Simulation summary

Task: estimate the PET-OMat-S (machine-learned potential) result for monoclinic ordered Nb0.5Ta0.5Al3 [C2/m, monoclinic] (biaxially strained by +2% in the (001) plane, cell otherwise fixed).
Answer: energy relative to the unstrained cell 11.72 meV/atom and mean in-plane stress, positive in tension 5.573 GPa